Simulation summary

## TiMo2WTe8 (Pmm2, orthorhombic)
rev-vdW-DF2 results
D(E) averaged from about 0.4 eV below to about 0.4 eV above E_F: 0.416 states/eV per atom

## Ti4GeSi7 (C2), +3.6% shear strain between [001] and [010]
WC results
D(E) averaged from about 0.4 eV below to about 0.4 eV above E_F: 0.360 states/eV per atom
strain energy E_s: 4.105 meV atom⁻¹
τ_shear: 2.643 GPa

## Li3Co2AgO6 (C2/m, monoclinic)
PBEsol results
remark: doubtful
D(E) averaged from about 0.4 eV below to about 0.4 eV above E_F: 0.536 states/eV per atom
spin polarisation of the electronic states near the Fermi level: -13.09 %

## W2Nb2Se7Te (Pm, monoclinic)
SCAN results
D(E) averaged from about 0.4 eV below to about 0.4 eV above E_F: 0.419 states/eV per atom

## SnSiGe8C2 (Cm, monoclinic), under biaxial strain of +1.6% in the (010) plane
GFN1-xTB (tight binding) results
D(E) averaged from about 0.4 eV below to about 0.4 eV above E_F: 0.365 states/eV per atom
strain energy E_s: 3.904 meV atom⁻¹
average in-plane normal stress (+ tensile, − compressive): 1.622 GPa

## Ti3Ta2Nb3C4 (P3m1)
r2SCAN results
D(E) averaged from about 0.4 eV below to about 0.4 eV above E_F: 0.643 states/eV per atom

## Ti2CoNiGe2 (Pmn2_1, orthorhombic), under biaxial strain of +2.4% in the (001) plane
r2SCAN results
D(E) averaged from about 0.4 eV below to about 0.4 eV above E_F: 0.689 states/eV per atom

## Co4Hf4Si7 (I4/mmm, tetragonal), -1% [001] uniaxial strain
LAK results
D(E) averaged from about 0.4 eV below to about 0.4 eV above E_F: 0.363 states/eV per atom

## Ru2Ir2Cu3Al7 (P4mm, tetragonal)
PBE results
D(E) averaged from about 0.4 eV below to about 0.4 eV above E_F: 0.279 states/eV per atom

## AlB3Sb4 (C2/m, monoclinic)
LDA results
D(E) averaged from about 0.4 eV below to about 0.4 eV above E_F: 0.117 states/eV per atom

## Mg2NiH4 (Cmmm, orthorhombic)
PBEsol results
D(E) averaged from about 0.4 eV below to about 0.4 eV above E_F: 0.149 states/eV per atom

## Fe5CoNi2B8 (Pm, monoclinic)
PBEsol results
D(E) averaged from about 0.4 eV below to about 0.4 eV above E_F: 0.626 states/eV per atom
spin polarisation of the electronic states near the Fermi level: -48.61 %
maximum spin magnetic moment on a single atom: 0.995 μB